formula  space group  system  theory  remark  defect formation energy [eV]
K2BeGeTe4  I-4, no. 82  neutral Ge vacancy defect, 32-atom simulation cell, with respect to the elemental phases  DFT (r2SCAN)  -  1.81
Hf2Se3Te  P2/m  neutral Li interstitial, 24-atom cell, from the pure elements  r2SCAN+D3(BJ)  -  -1.57
Ba2LaCo2TaO8  P4/mmm, no. 123  neutral O vacancy defect (next to 2 Co), 28-atom simulation cell, with respect to the elemental phases  hybrid DFT (HSE06)  doubtful: it includes the strain energy of another functional's geometry  4.78
Fe3Co4Ga  P4/mmm, no. 123  neutral Ga on the Fe site (site 3 of 3), 32-atom simulation cell, with respect to the elemental phases  DFT (PBEsol)  -  -0.47
Sc2RhGa8  P4/mmm, no. 123  neutral Ga vacancy defect (site 1 of 3), 33-atom simulation cell, with respect to the elemental phases  MS-B86bl  doubtful: it includes the strain energy of another functional's geometry  0.86
MoVSe4  Pmma, no. 51  neutral Se vacancy defect (next to 1 Mo and 2 V), 24-atom simulation cell, with respect to the elemental phases  TM  doubtful: it includes the strain energy of another functional's geometry  2.68
YAlN2  P-4m2, no. 115  neutral Y on the Al site, 32-atom simulation cell, with respect to the elemental phases  hybrid DFT (HSE06)  -  -0.76
VIrO5  C2/c, no. 15  neutral Ir vacancy defect, 28-atom simulation cell, with respect to the elemental phases  DFT (r2SCAN)  doubtful  6.41
ordered Sc0.5In0.375Al0.125N  Pm, no. 6  neutral N self-interstitial, 32-atom simulation cell, with respect to the elemental phases  MACE-MPA-0 (machine-learned potential)  -  2.57
Mg2GeSi2O8  C2/m, no. 12  neutral Ge on the Si site, 26-atom simulation cell, with respect to the elemental phases  hybrid DFT (HSE06)  -  3.30
ThCo9Si2  I41/amd  neutral Co vacancy (10-fold site), 24-atom cell, from the pure elements  r2SCAN+rVV10  doubtful: it includes the strain energy of another functional's geometry  1.44
Hf2Pd9Sn  P4/mmm, no. 123  neutral Pd on the Hf site, 24-atom simulation cell, with respect to the elemental phases  PET-OMAD-S (machine-learned potential)  -  3.45
Ni2SnSb  P-6m2  neutral Ni vacancy, 32-atom cell, from the pure elements  DFT (r2SCAN)  -  0.90
ScHfPt  Pnma, no. 62  neutral O interstitial defect, 24-atom simulation cell, with respect to the elemental phases  DFT (r2SCAN)  -  -3.78
SnCl2  C2/m, no. 12  neutral Cl vacancy defect (site 2 of 3), 27-atom supercell, Cl-rich conditions  r2SCAN+rVV10  -  3.03
HfVSi2O7  C2, no. 5  neutral O vacancy defect (site 2 of 4), 33-atom simulation cell, with respect to the elemental phases  DFT (r2SCAN)  -  6.10
Pd12In3Sb  P4/mmm, no. 123  neutral Sb on the In site (site 1 of 2), 32-atom simulation cell, with respect to the elemental phases  MACE-MPA-0 (machine-learned potential)  -  -0.15
MgLa2YO  P4/mmm, no. 123  neutral La vacancy defect, 30-atom simulation cell, with respect to the elemental phases  PET-MAD-S 1.6 (machine-learned potential)  -  1.66
Ti3Pd2Al2  R-3m, no. 166  neutral C interstitial defect, 28-atom simulation cell, with respect to the elemental phases  r2SCAN+D3(BJ)  doubtful: it includes the strain energy of another functional's geometry  0.32
La5Zn2Te  I4/mcm  neutral Zn-on-Te antisite, 32-atom cell, from the pure elements  DFT (PBEsol)  -  2.68
LaAg2O4  I4_1/a, no. 88  neutral O self-interstitial, 28-atom simulation cell, with respect to the elemental phases  DFT (LDA)  doubtful: it includes the strain energy of another functional's geometry  2.75
Sr2Pd4GeAs3  P-4m2, no. 115  neutral Pd vacancy defect (site 1 of 3), 30-atom simulation cell, with respect to the elemental phases  DFT (PBEsol)  doubtful: it relaxed to a cell whose proportions differ from the given one's by over 8%  1.20
Ga3Al4P6Sb  R3m, no. 160  neutral Sb on the P site (site 4 of 6), 42-atom simulation cell, with respect to the elemental phases  DFT (PBEsol)  -  0.86
Ba2SrPbSe4  P2/m, no. 10  neutral Sr on the Ba site (site 1 of 2), 32-atom simulation cell, with respect to the elemental phases  DFT (r2SCAN)  -  0.04